First-principles data

Compound; Symmetry; System; Theory; Result
Na3ScCl6; R-3; -; DFT-PBEsol; "elastic stiffness c33 38.84 GPa; elastic stiffness c44 12.88 GPa; Poisson's ratio νH in the Hill approximation 0.306; aggregate compressional wave velocity VP 4.141 km s⁻¹; polycrystalline transverse sound velocity 2.191 km s⁻¹; Debye temperature (elastic) 251.0 K"
chromium gallium carbide MAX phase; -; -; DFT-r2SCAN; "elastic stiffness c33 371.0 GPa; elastic stiffness c44 151.2 GPa; Poisson's ratio νH in the Hill approximation 0.229; aggregate compressional wave velocity VP 7.379 km s⁻¹; polycrystalline transverse sound velocity 4.376 km s⁻¹; Debye temperature (elastic) 651.0 K"
TeBiCl; P3m1; -; HSE06+D3; "elastic stiffness c33 16.43 GPa; elastic stiffness c44 5.78 GPa; Poisson's ratio νH in the Hill approximation 0.249"
W8Pt; I4/mmm; -; DFT-PBEsol; "elastic stiffness c33 461.6 GPa; elastic stiffness c44 124.2 GPa; Poisson's ratio νH in the Hill approximation 0.345; aggregate compressional wave velocity VP 4.840 km s⁻¹; polycrystalline transverse sound velocity 2.354 km s⁻¹; Debye temperature (elastic) 314.4 K"
TiMo2Al2; P4/mbm, no. 127; -; DFT-HSE06; "elastic stiffness c33 350.5 GPa; elastic stiffness c44 132.5 GPa; Poisson's ratio νH in the Hill approximation 0.220; aggregate compressional wave velocity VP 7.425 km s⁻¹; polycrystalline transverse sound velocity 4.449 km s⁻¹; Debye temperature (elastic) 590.7 K"
CaAuLi3; I4mm, no. 107; -; DFT-PBEsol; "elastic stiffness c33 26.53 GPa; elastic stiffness c44 9.55 GPa; Poisson's ratio νH in the Hill approximation 0.301; aggregate compressional wave velocity VP 3.052 km s⁻¹; polycrystalline transverse sound velocity 1.630 km s⁻¹; Debye temperature (elastic) 193.0 K"
NbWMoS6; P3m1, no. 156; -; HSE06+D3(BJ); "elastic stiffness c33 81.37 GPa; elastic stiffness c44 29.44 GPa; Poisson's ratio νH in the Hill approximation 0.206"
Ba5Ga6; P-6m2, no. 187; -; DFT-HSE06; "elastic stiffness c33 56.39 GPa; elastic stiffness c44 17.24 GPa; Poisson's ratio νH in the Hill approximation 0.223; aggregate compressional wave velocity VP 3.213 km s⁻¹; polycrystalline transverse sound velocity 1.920 km s⁻¹; Debye temperature (elastic) 201.0 K"
SrTa7O9; P4/mmm, no. 123; -; DFT-PBEsol; "elastic stiffness c33 406.6 GPa; elastic stiffness c44 100.0 GPa; Poisson's ratio νH in the Hill approximation 0.254; aggregate compressional wave velocity VP 5.983 km s⁻¹; polycrystalline transverse sound velocity 3.435 km s⁻¹; Debye temperature (elastic) 489.8 K"
LaMg2Si2; P-3m1; -; DFT-r2SCAN; "elastic stiffness c33 90.29 GPa; elastic stiffness c44 34.12 GPa; Poisson's ratio νH in the Hill approximation 0.286; aggregate compressional wave velocity VP 5.487 km s⁻¹; polycrystalline transverse sound velocity 3.002 km s⁻¹; Debye temperature (elastic) 342.3 K"
Na2H4ScO4Cl; P4/nmm; -; DFT-PBEsol; "elastic stiffness c33 37.93 GPa; elastic stiffness c44 20.31 GPa; Poisson's ratio νH in the Hill approximation 0.318; aggregate compressional wave velocity VP 4.761 km s⁻¹; polycrystalline transverse sound velocity 2.459 km s⁻¹; Debye temperature (elastic) 349.7 K"
ScPd5As; P4/mmm, no. 123; -; DFT-HSE06; "elastic stiffness c33 236.5 GPa; elastic stiffness c44 65.68 GPa; Poisson's ratio νH in the Hill approximation 0.334; aggregate compressional wave velocity VP 4.941 km s⁻¹; polycrystalline transverse sound velocity 2.467 km s⁻¹; Debye temperature (elastic) 327.4 K"
Zr6CBi; R-3; -; DFT-PBEsol; "elastic stiffness c33 185.7 GPa; elastic stiffness c44 49.67 GPa; Poisson's ratio νH in the Hill approximation 0.293; aggregate compressional wave velocity VP 4.806 km s⁻¹; polycrystalline transverse sound velocity 2.601 km s⁻¹; Debye temperature (elastic) 314.7 K"
Co2B3; P63/mmc, no. 194; -; DFT-PBEsol; "elastic stiffness c33 622.5 GPa; elastic stiffness c44 213.7 GPa; Poisson's ratio νH in the Hill approximation 0.333; aggregate compressional wave velocity VP 8.158 km s⁻¹; polycrystalline transverse sound velocity 4.080 km s⁻¹; Debye temperature (elastic) 685.5 K"
HfTi3P2; I4mm, no. 107; -; DFT-r2SCAN; "elastic stiffness c33 324.7 GPa; elastic stiffness c44 85.35 GPa; Poisson's ratio νH in the Hill approximation 0.268; aggregate compressional wave velocity VP 6.378 km s⁻¹; polycrystalline transverse sound velocity 3.594 km s⁻¹; Debye temperature (elastic) 478.5 K"
MoPd3Si2; P4/mmm; -; DFT-r2SCAN; "elastic stiffness c33 236.6 GPa; elastic stiffness c44 43.43 GPa; Poisson's ratio νH in the Hill approximation 0.410; aggregate compressional wave velocity VP 5.258 km s⁻¹; polycrystalline transverse sound velocity 2.052 km s⁻¹; Debye temperature (elastic) 286.0 K"
HfPd9Si2; P4/mmm, no. 123; -; DFT-r2SCAN; "elastic stiffness c33 265.1 GPa; elastic stiffness c44 91.45 GPa; Poisson's ratio νH in the Hill approximation 0.329; aggregate compressional wave velocity VP 5.100 km s⁻¹; polycrystalline transverse sound velocity 2.575 km s⁻¹; Debye temperature (elastic) 350.7 K"
SiBr3; R-3; on the lattice of SiI3; HSE06+D3; "elastic stiffness c33 2.36 GPa; elastic stiffness c44 0.42 GPa; Poisson's ratio νH in the Hill approximation 0.217"
MgSnBr6; P312, no. 149; -; DFT-HSE06; "elastic stiffness c33 54.89 GPa; elastic stiffness c44 13.83 GPa; Poisson's ratio νH in the Hill approximation 0.279; aggregate compressional wave velocity VP 3.239 km s⁻¹; polycrystalline transverse sound velocity 1.795 km s⁻¹; Debye temperature (elastic) 194.9 K"
Ba4Mg3Zn; P4/mmm, no. 123; -; DFT-HSE06; "elastic stiffness c33 27.99 GPa; elastic stiffness c44 17.22 GPa; Poisson's ratio νH in the Hill approximation 0.198; aggregate compressional wave velocity VP 3.097 km s⁻¹; polycrystalline transverse sound velocity 1.900 km s⁻¹; Debye temperature (elastic) 182.2 K"
Sr3In2O5Te; P4/mmm, no. 123; -; DFT-HSE06; "elastic stiffness c33 101.1 GPa; elastic stiffness c44 31.34 GPa; Poisson's ratio νH in the Hill approximation 0.313; aggregate compressional wave velocity VP 4.793 km s⁻¹; polycrystalline transverse sound velocity 2.501 km s⁻¹; Debye temperature (elastic) 316.9 K"
C5H12Te4; I-4, no. 82; -; rVV10; "elastic stiffness c33 17.19 GPa; elastic stiffness c44 0.94 GPa; Poisson's ratio νH in the Hill approximation 0.407"
Ca2YSe3; P-3m1, no. 164; using the Ca2YS3 cell parameters; HISS; "elastic stiffness c33 147.5 GPa; elastic stiffness c44 84.00 GPa; Poisson's ratio νH in the Hill approximation 0.273; aggregate compressional wave velocity VP 5.870 km s⁻¹; polycrystalline transverse sound velocity 3.282 km s⁻¹; Debye temperature (elastic) 387.7 K"
MgYRh2Ge2; P-3m1, no. 164; -; DFT-PBEsol; "elastic stiffness c33 162.3 GPa; elastic stiffness c44 60.19 GPa; Poisson's ratio νH in the Hill approximation 0.286; aggregate compressional wave velocity VP 5.089 km s⁻¹; polycrystalline transverse sound velocity 2.786 km s⁻¹; Debye temperature (elastic) 359.3 K"